{"compound": "PdAu2", "space_group": "Immm", "method": "r2SCAN meta-GGA", "computed bandgap [eV]": 0.00}
{"compound": "Cu2BeSiTe4", "space_group": "Pc", "method": "HSE06 hybrid DFT", "computed bandgap [eV]": 1.45}
{"compound": "CsGaRhRuO6", "space_group": "C2221", "method": "HSE06 hybrid DFT", "computed bandgap [eV]": 1.77}
{"compound": "CsNd2CuSe4", "space_group": "C2/m", "method": "HSE06 hybrid DFT", "remark": "4f levels left out", "computed bandgap [eV]": 0.46}